{"formula": "Fe3SeTe2", "sg": "P4mm", "case": "-3% strain applied along the [100] axis", "xc": "PBE+D3(BJ)", "net magnetization [Bohr magnetons per atom]": 0.99}
{"formula": "MoVS4", "sg": "P-6m2", "case": "pressurized to 1.5 GPa", "xc": "vdW-DF-cx", "net magnetization [Bohr magnetons per atom]": 0.12}
{"formula": "hexagonal FeSe", "sg": "P63/mmc", "xc": "GGA-PBEsol", "net magnetization [Bohr magnetons per atom]": 1.16}
{"formula": "Mn3GaN", "sg": "Pm-3m", "case": "+0.5% isotropic strain within the (001) plane", "xc": "GGA-PBE", "net magnetization [Bohr magnetons per atom]": 0.59}